At the MACE-MPA-0+D3(BJ) (machine-learned potential) level, B2AsSb [P-4m2] (+2% biaxial strain in the (001) plane, other dimensions held) (remark: without LO-TO splitting) shows a highest Γ-point phonon frequency of 476 cm-1.